First-principles data

Task: estimate the HSE06 result for Mo$_{Te}$ in α-TeO$_2$ (25% Mo doping).
Answer: lattice constant a 5.051 Å, lattice constant c 6.887 Å, mean distance from the doped site to its 4 nearest neighbours 1.960 Å and change in volume per atom -4.818 %